DFT results

RPBE ΔSCF on r2SCAN+rVV10 geometries predicts that a surface Ir atom (bonded to 9 Ir, and to Cl and W of the adsorbate; 0.1 Å above the adsorbate-free surface's top heavy atom) beside the adsorbed product of the step WCl5 → WCl4* + Cl* on adsorbate-free Ir(111) (coverage 0.98 per nm²) (remark: its lab check passed, but had no case like this; the product may have lower forms) has an Ir 4f7/2 BE (vs. EF, one-point calibration to experiment) of 60.52 eV and a XPS chemical shift of Ir 4f7/2 from the substrate component of -0.29 eV.